First-principles data

Ba4Ag2PbBi2Te4Se2 (No. 166) was studied in r²SCAN+rVV10, where its volume equals 36.0 Å³/atom.
Within r²SCAN+U, FeTcO3 (P-1) is found to have a volume of 10.9 Å³/atom.
Re9Os9B2 (No. 187) was studied in r2SCAN, where its volume equals 13.5 Å³/atom.
Within r²SCAN+rVV10, BiAl3O6 (Cmc21) is found to have a volume of 11.7 Å³/atom.
TaVWCrAgAl (No. 129) was studied in r2SCAN, where its volume equals 15.4 Å³/atom.
KBa5Hf4OsTcO18 (No. 10) was studied in r2SCAN, where its volume equals 13.9 Å³/atom.
Within r2SCAN, Cu6ZnSn (No. 63) is found to have a volume of 13.3 Å³/atom.
Within r2SCAN, Pd3Ge (No. 140) is found to have a volume of 14.9 Å³/atom.
Within r²SCAN+rVV10, CoAu2Te5 (No. 2) is found to have a volume of 26.1 Å³/atom.
Li2Hf2IrPtAlSn (No. 9) was studied in r2SCAN, where its volume equals 16.1 Å³/atom.
TiRu2O6 (P42/mnm) (no spin) was studied in r²SCAN+U, where its volume equals 10.5 Å³/atom.
TiIn2Sn (No. 189) (no spin) was studied in r2SCAN, where its volume equals 22.4 Å³/atom.
Within optB86b-vdW, InAlTe2 (No. 156) is found to have a volume of 33.9 Å³/atom.
La2PdS5 (No. 14) was studied in r²SCAN+rVV10, where its volume equals 21.8 Å³/atom.
MgFe3Cu2Al4 (P4/mmm) (no spin) was studied in r²SCAN+rVV10, where its volume equals 12.4 Å³/atom.
Within r²SCAN+U, NaLi2MnAl3O7 (No. 160) is found to have a volume of 9.0 Å³/atom.